First-principles data

According to r2SCAN+D3(BJ)-ATM, BeMg3Te4 in P-43m has a total (electronic + ionic) dielectric constant of 7.7. According to DFT-PBEsol, Ba2LaNbO6 in R-3 has a total (electronic + ionic) dielectric constant of 72.3. Measurements on BaLa0.5Nb0.5O3 (alloy) find a static permittivity of 45 (ceramic, microwave frequency). At the r2SCAN+D3(BJ) level, Y2B2O4SeS in Cm shows a total (electronic + ionic) dielectric constant of 9.4. According to DFT-PBEsol, ScCa2BiO6 in R3 has a total (electronic + ionic) dielectric constant of 17.2. At the DFT-PBEsol level, orthorhombic LaGaO3 in Pnma shows a total (electronic + ionic) dielectric constant of 27.1. In experiments on LaGaO3 (Pnma), the static permittivity is 25 (distorted perovskite). At the DFT (r2SCAN) level, MgAg2SiS4 in I-42m (under an applied pressure of 1 GPa) shows a total (electronic + ionic) dielectric constant of 7.6. According to DFT (r2SCAN), MgZnGeS4 in I-4 has a total (electronic + ionic) dielectric constant of 7.9. According to DFT (r2SCAN), BaTl2S2Se2 in Cccm has a total (electronic + ionic) dielectric constant of 12.1.